Simulation summary

According to revPBE+D3, a neutral O vacancy (next to 3 In and 1 Mg) in MgInAlO4 (R3m) (28-atom cell, from the pure elements) (remark: doubtful: it includes the strain energy of another functional's geometry) has a defect formation energy of 4.54 eV.